hydrogenated amorphous carbon (a-C:H, 36 at.% H, C<sub>96</sub>H<sub>54</sub> cell), one CH4 molecule, passing through the 17-membered carbon ring at one cell's bottleneck, centered 1.57 Å from the nearest atom of the glass before gas insertion, closest approach H to H 1.51 Å | transition-state theory on r²SCAN+rVV10 (remark: not checked against measurements; the glass is a bond-switching model; a lower path may be missing; uncertain by an order of magnitude or more; a real film may be far more permeable) | log10 P at 25 °C for that cell (dilute-gas permeability P in mol/(m·s·Pa)): -66.3 | log10 P at 200 °C for that cell (dilute-gas permeability P in mol/(m·s·Pa)): -47.5 | log10 P at 400 °C for that cell (dilute-gas permeability P in mol/(m·s·Pa)): -37.8
a-InGaZnO<sub>4</sub> (low density, 5.24 g/cc), O atom (bonded to 2 In and 2 Zn; 3.39 Å from the defect) at an O vacancy (charge 0; the missing O was bonded to 1 In, 1 Ga and 1 Zn; nearest metals Ga at 1.4 Å, Zn at 1.8 Å, In at 2.2 Å, Zn at 3.0 Å and In at 3.5 Å) | HSE06 on r²SCAN geometries (remark: such values missed their lab check; a learned potential made the glass; the sign means little, as η is near 1) | ¹⁷O NMR quadrupolar coupling parameter C_Q: -3.44 MHz